Computed values

| Formula | Symmetry | Theory | Result |
|---|---|---|---|
| CaPt4Al6 | P-6m2 | r2SCAN | E_form -1.03 eV atom⁻¹ |
| MgZr2Ir2 | Immm, No. 71 | r2SCAN | plasma energy ħω_p 4.06 eV; RMS Fermi velocity 4.06 ×10⁵ m/s; ρλ 13.4 ×10⁻¹⁶ Ω m²; lowest Drude plasma frequency 3.35 eV; max. plasma freq. 4.72 eV; figure of merit ρλ along the optimal transport axis 10.1 ×10⁻¹⁶ Ω m² |
| La6ScZn5 | Cmmm, No. 65 | r2SCAN | electronic density of states at the Fermi level N(EF) 0.88 per eV per atom |
| MnPd4Pt | Cmmm, No. 65 | r2SCAN | ratio of absorption cross-section to particle volume for a small sphere suspended in water at wavelengths of 400 to 700 nm 14 μm²/μm³; ratio of absorption cross-section to particle volume for a small sphere suspended in water at wavelengths of 700 to 1350 nm 3.6 μm²/μm³ |